Simulation summary

Q: What does r²SCAN give for C2CeO4Ti4 (No. 10)?
A: The formation energy from the elements is -2.42 eV atom⁻¹.

Task: estimate the r²SCAN result for Ca10O(AsO4)6 (P-6).
Answer: formation energy from the elements -2.52 eV atom⁻¹